Task: estimate the r²SCAN result for the vacancy–hydrogen complex (V_O–H_i) in quartz (silicon(IV) oxide) (P3221, trigonal) (net charge -1 e) (remark: such values missed their lab check).
Answer: initial-state O 1s binding-energy shift from the perfect crystal (one atom 3.2 Å from the defect's centre) -1.07 eV, initial-state O 1s binding-energy shift from the perfect crystal (one atom 3.3 Å from the defect's centre) -1.15 eV and initial-state O 1s binding-energy shift from the perfect crystal (one atom 3.5 Å from the defect's centre) -0.85 eV